Formula & Symmetry & Theory & Result \\
\hline
KYZnCl$_{6}$ (potassium yttrium zinc chloride) & No. 163 & r2SCAN+rVV10 & calculated band gap 5.0 eV \\
SnHf$_{4}$C$_{2}$S & No. 187 & r²SCAN & electrons per atom (filled shells, Hf 5d) 3.0; band centre from the Fermi level (filled shells, Hf 5d) -3.72 eV; electrons per atom (filled shells, Sn 5s) 1.4; band centre from the Fermi level (filled shells, Sn 5s) -7.81 eV; electrons per atom (filled shells, Sn 5p) 2.7; band centre from the Fermi level (filled shells, Sn 5p) -3.33 eV \\
Sr-Zn-Al compound Sr$_{2}$Zn$_{15}$Al$_{2}$ & No. 166 & r²SCAN & states at the Fermi level 0.18 per eV per atom \\
Cr-Fe-Ir compound CrFeIr$_{2}$ & No. 25 & r²SCAN & elastic constant (C44) 56.9 GPa; elastic constant (C55) 146 GPa; elastic constant (C66) 131 GPa \\